Calculated properties

Calculations on AlIn2RhSc3Ge2 (space group Amm2) with r2SCAN meta-GGA yield a single-crystal elastic constant C44 of 59.1 GPa, a single-crystal elastic constant C55 of 79.4 GPa and a single-crystal elastic constant C66 of 77.1 GPa.
Calculations on ScTa2P6O21 (space group P21/c) with HSE06 hybrid DFT yield a largest sphere-integrated Ta moment magnitude of 0.20 μ_B.
With r2SCAN meta-GGA, we obtain for In4Ag3MgLa2 (space group P-4m2) a NN Ag–In separation of 2.67 Å, a NN Mg–In separation of 2.83 Å and a NN La–Ag separation of 3.48 Å.
With r2SCAN meta-GGA, we obtain for AlZn2Ni5B2 (space group P4/mbm) a free-carrier plasma energy without interband screening of 4.02 eV, a smallest principal value of unscreened ħω_p of 3.15 eV, a lowest plasmon energy of 15.83 eV, a plasmonic FOM (−Re ε/Im ε) at 633 nm of 0.40, an opaque-surface solar absorptance α_sol of 38 % and a visible light transmittance of a 10 nm film of 34 %.
With HSE06 hybrid DFT, we obtain for NbZr2S6 (space group C2/m) a largest sphere-integrated Nb moment magnitude of 0.50 μ_B.
Calculations on CuPt4Sr2Ge3 (space group P-4m2) with r2SCAN meta-GGA yield a Fermi-level DOS including spin-orbit effects of 0.50 per eV per atom.
With r2SCAN meta-GGA, we obtain for TaPd7 (space group I4/mmm) a (ρλ)_max (worst transport axis) of 19.2 ×10⁻¹⁶ Ω m².
Calculations on Zn4Cu3Ir (space group Pmma) with r2SCAN meta-GGA yield a L* (CIELAB colour) of 84, a CIELAB red-green coordinate a* of 2, a CIE 1976 b* coordinate of 9 and a C* value in CIELAB color space of 9.